Simulation summary

Within PBEsol, BaSrTe2 [R3m] (on the lattice of BaCaTe2) is found to have a calculated band gap of 1.37 eV.
ZnIn2O4 [Imma] (on the lattice of ZnGa2O4) was studied in LDA, where its calculated band gap equals 0.95 eV.
Within PBEsol+DMFT, Ta2NbIr [Fm-3m] is found to have a calculated band gap of 0.00 eV.
Within HSE06, VHfNbC3 [P-3m1] is found to have a calculated band gap of 0.00 eV.
Within HSE06, Ta₂NbWCu₂ [Cmmm, #65] (cell parameters taken from Ta₂NbWRu₂) is found to have a calculated band gap of 0.00 eV.
Within HSE06, Cs2AgAuTiS4 [C222] (at 1 GPa) is found to have a calculated band gap of 2.13 eV.
MnF₂Cl₂ [P2/c, #13] (at p = 4.5 GPa) was studied in rVV10, where its calculated band gap equals 0.70 eV.
Within HSE06, Pd₂AuSn [Fm3̄m, #225] is found to have a calculated band gap of 0.00 eV.
ordered In₀.₅Al₀.₅Sb [P3m1, #156] (+3% equibiaxial strain in (112̄0)) was studied in HSE12s, where its calculated band gap equals 0.49 eV.
Pb₂SbAsO₄I₂ [Amm2, #38] was studied in HSE06, where its calculated band gap equals 2.63 eV.
Within LDA, Cd₂GeSiSb₄ [I4̄, #82] is found to have a calculated band gap of 0.00 eV.
Within PBEsol, ordered HgS₀.₆Te₀.₄ [Imm2, #44] (cell parameters taken from Cd₅S₃Te₂) is found to have a calculated band gap of 0.00 eV.
Hg₇Se₆Te [R3m, #160] was studied in HSE12, where its calculated band gap equals 0.00 eV.
Within PBEsol, Cu4MnSe4 [I-42m] (at 8 GPa) is found to have a calculated band gap of 0.00 eV.
Within OFR2, RuIrCu [P4/nmm, #129] is found to have a calculated band gap of 0.00 eV.
Na₂BeGeSe₃S [P1, #1] (-0.75% equibiaxial strain in (001)) was studied in PBEsol, where its calculated band gap equals 2.12 eV.